Calculated properties

1. monoclinic HfO2, S_O-Sn_Hf complex, charge +2, on the O site with 3 Hf at 2.04 to 2.14 Å, atom: Sn with 6 O at 2.03 to 2.22 Å, part of the defect: PBEsol ΔSCF on r²SCAN geometries (remark: such values missed their lab check, which had only other elements) Sn 3d BE shift referenced to the tin-on-hafnium defect with charge 0 0.64 eV
2. β-Ga2O3 (C2/m), Be_Ga-Sn_Ga complex, charge 0, on the Ga site with 4 O at 1.84 to 1.87 Å and the Ga site with 6 O at 1.94 to 2.08 Å, atom: Sn with 6 O at 2.02 to 2.12 Å, part of the defect: r²SCAN ΔSCF (remark: such values missed their lab check, which had only other elements) Sn 3d BE shift referenced to the tin-on-gallium defect with charge +1 -0.43 eV, initial-state contribution to the Sn 3d core-level shift relative to substitutional Sn on the Ga site in charge state +1 -0.42 eV, final-state component of the Sn 3d CLS (vs. Sn_Ga with q = +1) -0.01 eV
3. GaAs (gallium arsenide), N_As-Sn_Ga complex, charge -1, atom: Sn with 3 As at 2.70 to 2.71 Å and 1 N at 2.80 Å, part of the defect: PBEsol ΔSCF on r²SCAN geometries (remark: such values missed their lab check, which had only other elements; one k-point can split like atoms by about 0.3 eV) Sn 3d BE shift referenced to the tin-on-gallium defect with charge +1 -1.36 eV